Task: estimate the r2SCAN+DMFT at 600 K with a fixed double counting, paramagnetic result for Mn2NiAl3 (P-3m1) (double counting: fixed, bands: r2scan, kelvin: 600).
Answer: DMFT gap in the paramagnetic phase 0.0 eV, largest persistent on-site moment along one axis in the paramagnetic DMFT solution 1.65 μB and maximum instantaneous local moment along a single axis (DMFT) 2.40 μB

Q: What does hybrid DFT (HSE06) give for monoclinic CuNOF4 (Cc, #9)?
A: The average altermagnetic spin splitting (HSE06) is 0.020 eV.

Q: What does DFT (r2SCAN) give for orthorhombic CoZrSc2 (Cmcm, #63)?
A: The mass per unit volume is 4.95 g/cm³, the energy relative to competing phases is 52 meV atom⁻¹, the E_coh is 4.74 eV per atom and the DOS(E_F) is 0.81 per eV per atom.

Q: What does DFT (r2SCAN) give for orthorhombic Cu2TaSrAs3 (Pnma, #62)?
A: The volume per atom is 22.4 A^3/atom.

Task: estimate the r2SCAN+rVV10 result for tetragonal tungsten trioxide(001) surface (P4/ncc, #130).
Answer: valence band maximum below the vacuum level 8.42 eV

Q: What does r2SCAN+U give for monoclinic OsTi2O6 (P21/c, #14)?
A: The E_form is -2.55 eV per atom.

Q: What does r2SCAN+U+rVV10 give for monoclinic TiNi2BiO6 (P21, #4)?
A: The largest atom-resolved magnetic moment is 1.71 μB, the μ_0M is 0.00 T and the FM stabilisation energy against the most favourable competing order is -26 meV per magnetic atom.

Q: What does DFT (r2SCAN) give for monoclinic Be2MgH6 (C2/c, #15)?
A: The volume per atom is 8.7 A^3/atom.

Q: What does r2SCAN+rVV10 give for ScSb3Te6 (P21/m)?
A: The mass per unit volume is 6.02 g/cm³, the energy relative to competing phases is 0 meV atom⁻¹ and the E_coh is 3.22 eV per atom.

Q: What does r2SCAN+rVV10 give for trigonal Sc3HO2S2 (P3m1, #156)?
A: The E_form is -2.71 eV per atom.

Task: estimate the r2SCAN+rVV10 result for triclinic Cu4MnC2S2 (P1, #1).
Answer: net magnetization 0.00 μB/atom

Q: What does r2SCAN+U give for tetragonal SrGe2O5 (P43, #78)?
A: The mass per unit volume is 5.07 g/cm³.